First-principles data

When Ru$_2$RhCo$_3$ [P3m1] is calculated with DFT (r2SCAN), the net magnetic moment is 0.90 μB/atom.
We ran DFT (r2SCAN) on ZnCuCr$_4$Se$_8$ [F-43m] and found that its net magnetic moment is 0.80 μB/atom.
We ran rVV10 on MgV$_2$Cl$_6$ [C2/m] (remark: not the ground state) and found that its net magnetic moment is 0.67 μB/atom.
When the Ti$_3$VFe$_4$ (110) surface [P4/mmm] (d$_{slab}$ = 6.1 Å) is calculated with DFT (PBEsol), the net magnetic moment is 0.12 μB/atom.
When L12 CrPt$_3$ is calculated with DFT (PBEsol), the net magnetic moment is 0.66 μB/atom. Experiment gives it a saturation moment per atom of 0.545 μB (Cu3Au type, 0 K, ordered state).
When the 1T-Li$_2$NiO$_2$ (0001) surface (d$_{slab}$ = 4.9 Å) is calculated with HSE12s, the net magnetic moment is 0.40 μB/atom.
When Co$_5$PtNi$_2$ [Cm] is calculated with DFT (PBEsol), the net magnetic moment is 1.24 μB/atom.
We ran DFT (LDA) on the (100) surface of TbAgTe2 [P-421m] (3.5 Å film) (remark: not the ground state) and found that its net magnetic moment is 1.50 μB/atom.
We ran hybrid DFT (HSE06) on the (0001) surface of MnPt3 [P63/mmc] (6.8 Å film) and found that its net magnetic moment is 1.17 μB/atom.
We ran DFT (PBEsol) on Rh2Co5Ni [R3m] and found that its net magnetic moment is 1.27 μB/atom.
When Ni$_2$AuCu [P4mm] is calculated with optB86b-vdW, the net magnetic moment is 0.20 μB/atom.
We ran DFT (PBEsol) on the CoPdNi$_2$ (11-20) surface [P3m1] (d$_{slab}$ = 3.9 Å) and found that its net magnetic moment is 0.94 μB/atom.
When the (100) surface of WV2O6 [P42/mnm] (4.6 Å film) is calculated with DFT (r2SCAN), the net magnetic moment is 0.44 μB/atom.
We ran vdW-DF2 on K$_2$MnCl$_4$Br$_2$ [I4/mmm] and found that its net magnetic moment is 0.33 μB/atom.
We ran DFT (r2SCAN) on a (110) film of MnBiO$_4$ (ca. 8 Å thick, in the ordered crystal's own setting) and found that its net magnetic moment is 0.33 μB/atom.
We ran HISS on the CoNiCu$_3$ (11-20) surface [R3m] (d$_{slab}$ = 6.2 Å) and found that its net magnetic moment is 0.59 μB/atom.
When CeOBiS$_2$ [P4/nmm] is calculated with optPBE-vdW, the net magnetic moment is 0.14 μB/atom.
When the Fe$_3$Pt$_4$Ni$_2$ (100) surface [C2/m] (d$_{slab}$ = 11.8 Å) is calculated with AM05, the net magnetic moment is 1.29 μB/atom.
We ran DFT (PBEsol) on the Cs$_2$IrFCl$_5$ (100) surface [I4mm] (d$_{slab}$ = 14.2 Å) and found that its net magnetic moment is 0.11 μB/atom.
We ran DFT (PBEsol) on NdTe$_2$ [P4/nmm] and found that its net magnetic moment is 1.07 μB/atom.
When the Cs$_2$AuMnBr$_6$ (100) surface [I4/mmm] (d$_{slab}$ = 3.9 Å) is calculated with HISS, the net magnetic moment is 0.40 μB/atom.
When the MnFeGa (110) surface [I4mm] (d$_{slab}$ = 9.2 Å) is calculated with DFT (r2SCAN), the net magnetic moment is 2.20 μB/atom.
When FeRuPd$_6$Ni$_4$ [C2/m] is calculated with DFT (PBEsol) (remark: doubtful: it relaxed to a cell whose proportions differ from the given one's by over 8%), the net magnetic moment is 0.73 μB/atom.
When MnAu$_8$Cu$_2$ [C2/m] is calculated with DFT (r2SCAN), the net magnetic moment is 0.40 μB/atom.